We ran r2SCAN+D3(BJ) on ZrVS2Se2 [P-6m2] and found that its average volume per atom is 21.3 Å³ per atom.